DFT-r2SCAN run on cuprite Cu2O finished: band gap's slope at 300 K (by vibrations at a fixed lattice) = -0.26 meV/K, band gap's zero point shift (by vibrations at a fixed lattice) = -47 meV, band gap's shift at 300 K (by vibrations at a fixed lattice) = -108 meV
DFT-r2SCAN run on PKU-5 (Al4B6O15) finished: band gap's slope at 300 K (by thermal expansion) = -0.04 meV/K, band gap's zero point shift (by thermal expansion) = -28 meV, band gap's shift at 300 K (by thermal expansion) = -31 meV
DFT-r2SCAN run on alpha-BaZn2As2 finished: band gap's slope at 300 K (by thermal expansion) = 0.09 meV/K, band gap's zero point shift (by thermal expansion) = 8 meV, band gap's shift at 300 K (by thermal expansion) = 30 meV
DFT-r2SCAN run on BeCdSn2P4 in I-4 finished: band gap's slope at 300 K = -0.35 meV/K, band gap's zero point shift = -76 meV, band gap's shift at 300 K = -144 meV, band gap's change from 0 to 300 K = -68 meV, mean electronic permittivity = 10.30
DFT-r2SCAN run on Ag2CdZn3Ga2S8 in P1 finished: band gap's slope at 300 K (by vibrations at a fixed lattice) = -0.35 meV/K, band gap's zero point shift (by vibrations at a fixed lattice) = -98 meV, band gap's shift at 300 K (by vibrations at a fixed lattice) = -163 meV
DFT-r2SCAN run on cubic SrF2 finished: band gap's slope at 300 K (by vibrations at a fixed lattice) = -1.73 meV/K, band gap's zero point shift (by vibrations at a fixed lattice) = -683 meV, band gap's shift at 300 K (by vibrations at a fixed lattice) = -981 meV
DFT-r2SCAN run on ZnIn2Se3S in P1 finished: band gap's slope at 300 K = -0.55 meV/K, band gap's zero point shift = -75 meV, band gap's shift at 300 K = -202 meV, band gap's change from 0 to 300 K = -127 meV, mean electronic permittivity = 6.60
DFT-r2SCAN run on GaAl3Sb4 in P-43m finished: band gap's slope at 300 K (by vibrations at a fixed lattice) = -0.27 meV/K, band gap's zero point shift (by vibrations at a fixed lattice) = -36 meV, band gap's shift at 300 K (by vibrations at a fixed lattice) = -97 meV
DFT-r2SCAN run on Ca2ZnN2 in I4/mmm finished: band gap's slope at 300 K = -0.19 meV/K, band gap's zero point shift = -192 meV, band gap's shift at 300 K = -217 meV, band gap's change from 0 to 300 K = -25 meV, mean electronic permittivity = 5.70
DFT-r2SCAN run on BaSr2O3 in P-3m1 finished: band gap's slope at 300 K (by vibrations at a fixed lattice) = -0.46 meV/K, band gap's zero point shift (by vibrations at a fixed lattice) = -370 meV, band gap's shift at 300 K (by vibrations at a fixed lattice) = -427 meV
DFT-r2SCAN run on La6MoO12 in R-3 finished: band gap's slope at 300 K (by thermal expansion) = 0.03 meV/K, band gap's zero point shift (by thermal expansion) = 7 meV, band gap's shift at 300 K (by thermal expansion) = 13 meV
DFT-r2SCAN run on SnGe3O8 in Immm finished: band gap's slope at 300 K (by vibrations at a fixed lattice) = -0.33 meV/K, band gap's zero point shift (by vibrations at a fixed lattice) = -356 meV, band gap's shift at 300 K (by vibrations at a fixed lattice) = -400 meV
DFT-r2SCAN run on CaO2 in Pna21 (remark: The zero-point shift is larger than 1.5 eV, far beyond any that we have tested, so it's doubtful) finished: band gap's slope at 300 K = -1.75 meV/K, band gap's zero point shift = -1599 meV, band gap's shift at 300 K = -1835 meV, band gap's change from 0 to 300 K = -236 meV, mean electronic permittivity = 3.20
DFT-r2SCAN run on Ga4GeSb2Se in I-42m finished: band gap's slope at 300 K = -0.31 meV/K, band gap's zero point shift = -43 meV, band gap's shift at 300 K = -109 meV, band gap's change from 0 to 300 K = -66 meV, mean electronic permittivity = 14.40
DFT-r2SCAN run on InSbS3 in Pnma finished: band gap's slope at 300 K (by vibrations at a fixed lattice) = -0.64 meV/K, band gap's zero point shift (by vibrations at a fixed lattice) = -135 meV, band gap's shift at 300 K (by vibrations at a fixed lattice) = -271 meV
DFT-r2SCAN run on In2S3 in Cc finished: band gap's slope at 300 K (by vibrations at a fixed lattice) = -0.85 meV/K, band gap's zero point shift (by vibrations at a fixed lattice) = -141 meV, band gap's shift at 300 K (by vibrations at a fixed lattice) = -328 meV
DFT-r2SCAN run on InAl3Sb4 in P-43m finished: band gap's slope at 300 K = -0.34 meV/K, band gap's zero point shift = -39 meV, band gap's shift at 300 K = -118 meV, band gap's change from 0 to 300 K = -79 meV, mean electronic permittivity = 11.00
DFT-r2SCAN run on CaTaO2N in Pmc21 finished: band gap's slope at 300 K = -0.23 meV/K, band gap's zero point shift = -323 meV, band gap's shift at 300 K = -358 meV, band gap's change from 0 to 300 K = -35 meV, mean electronic permittivity = 6.10
DFT-r2SCAN run on monoclinic SrAl2O4 finished: band gap's slope at 300 K = -1.32 meV/K, band gap's zero point shift = -673 meV, band gap's shift at 300 K = -913 meV, band gap's change from 0 to 300 K = -240 meV, mean electronic permittivity = 2.80
DFT-r2SCAN run on Mg2TeS in I-42d finished: band gap's slope at 300 K (by thermal expansion) = -0.05 meV/K, band gap's zero point shift (by thermal expansion) = -26 meV, band gap's shift at 300 K (by thermal expansion) = -28 meV
DFT-r2SCAN run on Ag2ZnSnS4 in I-42m finished: band gap's slope at 300 K (by vibrations at a fixed lattice) = -0.02 meV/K, band gap's zero point shift (by vibrations at a fixed lattice) = -66 meV, band gap's shift at 300 K (by vibrations at a fixed lattice) = -47 meV
DFT-r2SCAN run on Sr2YNbO6 in P21/c finished: band gap's slope at 300 K = -0.62 meV/K, band gap's zero point shift = -602 meV, band gap's shift at 300 K = -703 meV, band gap's change from 0 to 300 K = -101 meV, mean electronic permittivity = 4.20
DFT-r2SCAN run on YCuOSe in P4/nmm finished: band gap's slope at 300 K (by vibrations at a fixed lattice) = -0.09 meV/K, band gap's zero point shift (by vibrations at a fixed lattice) = -111 meV, band gap's shift at 300 K (by vibrations at a fixed lattice) = -111 meV
DFT-r2SCAN run on SiC in P3m1 finished: band gap's slope at 300 K = -0.20 meV/K, band gap's zero point shift = -195 meV, band gap's shift at 300 K = -221 meV, band gap's change from 0 to 300 K = -26 meV, mean electronic permittivity = 6.60; vs observed: SiC (phase not stated): electronic permittivity = 6.5